{"formula": "aluminum (Al)", "case": "(10-11)-oriented film, ca. 11 Å thick", "xc": "optB86b-vdW", "theoretical bandgap energy [eV]": 0.00}
{"formula": "(001) TaNb₂O₆ surface", "sg": "P4₂/mnm, no. 136", "case": "13.1 Å slab", "xc": "r2SCAN meta-GGA", "theoretical bandgap energy [eV]": 0.00}
{"formula": "IrGeSe", "sg": "P2₁, no. 4", "xc": "r2SCAN meta-GGA", "theoretical bandgap energy [eV]": 0.96}
{"formula": "TiRh₂Ge", "sg": "I4/mmm, no. 139", "xc": "HSE06 hybrid DFT", "theoretical bandgap energy [eV]": 0.00}
{"formula": "(100) ZrIr₂In surface", "sg": "I4/mmm, no. 139", "case": "6.4 Å slab", "xc": "v2-sregTM", "theoretical bandgap energy [eV]": 0.00}
{"formula": "(100) Fr₅Br₄I surface", "sg": "Immm, no. 71", "case": "10.5 Å slab", "xc": "HSE06 hybrid DFT", "theoretical bandgap energy [eV]": 4.15}
{"formula": "Ca3Au2AgIn3", "sg": "P-62m", "xc": "r2SCAN meta-GGA", "theoretical bandgap energy [eV]": 0.00}
{"formula": "(10-11) Sn₃As₂S₆ surface", "sg": "P-3, no. 147", "case": "4.4 Å slab", "xc": "r2SCAN meta-GGA", "theoretical bandgap energy [eV]": 0.66}